Computed values

r²SCAN predicts that LaAuO$_2$ in Immm, #71 has a c$_v$ at 298 K of 0.231 J/(g K).

r2SCAN+rVV10 gives CsCuS4 in P212121 a c$_v$ at 298 K of 0.419 J/(g K).

r²SCAN gives Sr3Al2O6 in I4/mmm a c$_v$ at 298 K of 0.518 J/(g K).

r2SCAN+U gives MnFeSi$_2$O$_6$ in C2/c, #15 a c$_v$ at 298 K of 0.642 J/(g K).

r²SCAN predicts that Ba$_6$Mg$_{11}$F$_{34}$ in P$\bar{1}$, #2 has a c$_v$ at 298 K of 0.618 J/(g K).

r²SCAN gives Zn$_2$NBr in Pna2$_1$, #33 a c$_v$ at 298 K of 0.374 J/(g K).

r2SCAN+rVV10 gives CdCl2-type CdBr2 in R-3m a c$_v$ at 298 K of 0.268 J/(g K).

r2SCAN+U predicts that CaMg$_6$VO$_8$ in P4/mmm, #123 has a c$_v$ at 298 K of 0.838 J/(g K).

r2SCAN+rVV10 predicts that RbVP2S7 in C2 has a c$_v$ at 298 K of 0.555 J/(g K).

r2SCAN+rVV10 gives Ba$_2$Cu$_2$Te$_2$S in C2/m, #12 a c$_v$ at 298 K of 0.246 J/(g K).

r²SCAN predicts that Cu$_2$ZnSiSe$_3$S in Cm, #8 has a c$_v$ at 298 K of 0.374 J/(g K).

r2SCAN+U gives Cs$_2$V$_5$O$_{13}$ in I4mm, #107 a c$_v$ at 298 K of 0.508 J/(g K).

r²SCAN predicts that ScGaO$_3$ in P6$_3$cm, #185 has a c$_v$ at 298 K of 0.573 J/(g K).

r2SCAN+rVV10 predicts that Ca$_5$GeSe$_6$ in C2/m, #12 has a c$_v$ at 298 K of 0.383 J/(g K).

r2SCAN+rVV10 gives IO2F in P212121 a c$_v$ at 298 K of 0.444 J/(g K).

r²SCAN predicts that Pb$_2$As$_3$O$_6$Br in P2$_1$/m, #11 has a c$_v$ at 298 K of 0.302 J/(g K).

r²SCAN gives MgPd$_3$O$_6$ in Cmmm, #65 a c$_v$ at 298 K of 0.412 J/(g K).

r2SCAN+U gives BaNi3FeO8 in C2/m a c$_v$ at 298 K of 0.472 J/(g K).

r²SCAN predicts that Ca$_2$TiO$_4$ in Fddd, #70 has a c$_v$ at 298 K of 0.707 J/(g K).

r2SCAN+rVV10 predicts that La$_3$AuGeSe$_7$ in P6$_3$, #173 has a c$_v$ at 298 K of 0.232 J/(g K).

r2SCAN+rVV10 gives CaGaAlSe4 in P4/nbm a c$_v$ at 298 K of 0.359 J/(g K).

r2SCAN+rVV10 predicts that BaSrMgS$_3$ in Pnma, #62 has a c$_v$ at 298 K of 0.400 J/(g K).

r²SCAN predicts that bismuth copper oxysulfide in P4/nmm, #129 has a c$_v$ at 298 K of 0.284 J/(g K).

r2SCAN+U predicts that α-manganese tetrafluoride has a c$_v$ at 298 K of 0.738 J/(g K).

r2SCAN+U predicts that cobalt blue (CoAl$_2$O$_4$) has a c$_v$ at 298 K of 0.668 J/(g K).

r²SCAN gives BaSrAl$_4$O$_8$ in Imm2, #44 a c$_v$ at 298 K of 0.530 J/(g K).

r²SCAN predicts that RbSF$_5$ in Pnma, #62 has a c$_v$ at 298 K of 0.674 J/(g K).

r2SCAN+U gives Mg$_3$FeSi$_2$O$_8$ in Pmc2$_1$, #26 a c$_v$ at 298 K of 0.760 J/(g K).

r²SCAN gives RbAg3Se2 in C2/m a c$_v$ at 298 K of 0.259 J/(g K).

r2SCAN+rVV10 gives arsenic oxytrifluoride in P1, #1 a c$_v$ at 298 K of 0.620 J/(g K).

r2SCAN+U+rVV10 predicts that CsTi$_2$Cl$_7$ in P2$_1$/m, #11 has a c$_v$ at 298 K of 0.485 J/(g K).

r2SCAN+U gives Sc$_2$Ti$_4$O$_9$ in Cc, #9 a c$_v$ at 298 K of 0.671 J/(g K).